According to r2SCAN, ZrNbSi2 in Pmc21 has a ρλ figure of merit along the worst transport axis of 20.0 ×10⁻¹⁶ Ω m².
At the r2SCAN level, Y5Pd2Al in I4/mcm shows a ρλ figure of merit along the worst transport axis of 27.0 ×10⁻¹⁶ Ω m² and a current spin polarisation P of -4 %.
At the r2SCAN+rVV10 level, PdSbTe in P21/c shows a ρλ figure of merit along the worst transport axis of 28.1 ×10⁻¹⁶ Ω m².
According to r2SCAN, La2Pd3ZnSn4 in P-4m2 has a ρλ figure of merit along the worst transport axis of 30.5 ×10⁻¹⁶ Ω m².
At the r2SCAN level, Hf2Pd3 in C2/m shows a ρλ figure of merit along the worst transport axis of 22.3 ×10⁻¹⁶ Ω m².
At the r2SCAN level, Zr2Co2Zn in P4/mbm shows a ρλ figure of merit along the worst transport axis of 24.8 ×10⁻¹⁶ Ω m².
According to r2SCAN, Ca2Au15In2 in R-3m has a ρλ figure of merit along the worst transport axis of 19.9 ×10⁻¹⁶ Ω m².
At the r2SCAN level, Sc3Rh2Ga4 in C2/m shows a ρλ figure of merit along the worst transport axis of 18.0 ×10⁻¹⁶ Ω m².
At the r2SCAN level, EuAu5 in P6/mmm shows a ρλ figure of merit along the worst transport axis of 19.2 ×10⁻¹⁶ Ω m² and a current spin polarisation P of -10 %.
At the r2SCAN level, Mg2Ir2Ga in P4/mbm shows a ρλ figure of merit along the worst transport axis of 53.3 ×10⁻¹⁶ Ω m².
According to r2SCAN, Mn2Co5GeB2 in P4/mbm has a ρλ figure of merit along the worst transport axis of 26.6 ×10⁻¹⁶ Ω m² and a current spin polarisation P of 37 %.
At the r2SCAN level, SrPdSn2 in R-3m shows a ρλ figure of merit along the worst transport axis of 32.8 ×10⁻¹⁶ Ω m².
At the r2SCAN level, MoRhIr4 in Cmmm shows a ρλ figure of merit along the worst transport axis of 12.7 ×10⁻¹⁶ Ω m².
According to r2SCAN, LaScCu2Ga2 in P-3m1 has a ρλ figure of merit along the worst transport axis of 19.8 ×10⁻¹⁶ Ω m².
According to r2SCAN, MgIrZnSi in P-6m2 has a ρλ figure of merit along the worst transport axis of 317 ×10⁻¹⁶ Ω m².
At the r2SCAN level, Mg6PdAu3 in P21/m shows a ρλ figure of merit along the worst transport axis of 14.6 ×10⁻¹⁶ Ω m².